{"formula": "HgSnBi₂", "sg": "Fm3̄m", "xc": "HSE06", "remark": "doubtful", "density of states within about 0.2 eV of the Fermi energy [states/eV per atom]": 0.587, "Fermi velocity averaged over the Fermi surface [10⁵ m/s]": 9.210}
{"formula": "(100)-oriented Ni₇Ge₂Si surface", "sg": "I4/mmm", "case": "5.4 Å slab", "xc": "HSE06", "density of states within about 0.2 eV of the Fermi energy [states/eV per atom]": 0.280}
{"formula": "(101̄1)-oriented V₄W surface", "sg": "R3̄m", "case": "10.6 Å slab", "xc": "HSE06", "density of states within about 0.2 eV of the Fermi energy [states/eV per atom]": 0.833}
{"formula": "(100)-oriented PdAg₂ surface", "sg": "Pnma", "case": "11.5 Å slab", "xc": "rev-vdW-DF2", "density of states within about 0.2 eV of the Fermi energy [states/eV per atom]": 0.315}